Computed values

## cubic PtSn2(111)/hexagonal Mg(0001)
r²SCAN+rVV10 results
work of separation: 1.14 J/m²
shortest distance across: 2.78 Å
contact potential: 0.45 eV

## X1-La2SiO5(100)/M'-GdTaO4(010)
r²SCAN+rVV10 results
work of separation: 1.43 J/m²
shortest distance across: 2.25 Å
interface dipole: -2.30 eV

## bcc Cr(111)/rhombohedral GeSb2Te4(0001)
r²SCAN+rVV10 results
remark: this method failed a lab check: work of separation
work of separation: 1.95 J/m²

## CoAl(110)/Al-terminated V2AlC(0001) interface
r²SCAN+rVV10 results
work of separation: 3.65 J/m²
work of adhesion (at most twice the metal's surface energy): 3.65 J/m²
contact angle: 69 degrees
spacing: 2.14 Å

## tetragonal CoGa3(100)/hexagonal La(0001)
r²SCAN+rVV10 results
work of separation: 2.90 J/m²
shortest distance across: 2.60 Å
contact potential: 1.08 eV

## cubic Ar(100)/orthorhombic GeAsSe(001)
r²SCAN+rVV10 results
work of separation: 0.14 J/m²
shortest distance across: 3.83 Å
interface dipole: -0.09 eV

## monoclinic Gd3BiO3(20-1)/rhombohedral InSe(0001)
r²SCAN+rVV10 results
work of separation: 0.93 J/m²
shortest distance across: 2.68 Å
interface dipole: -0.69 eV

## β-Mo2N(001)/1T'-MoTe2(001)
r²SCAN+rVV10 results
work of separation: 1.49 J/m²
shortest distance across: 2.67 Å
contact potential: -1.17 eV